| Compound | Symmetry | Method | Formation energy [eV/atom] |
|---|---|---|---|
| TlAs$_{4}$O$_{6}$Br | P6/mmm, hexagonal | optB86b-vdW | -1.21 |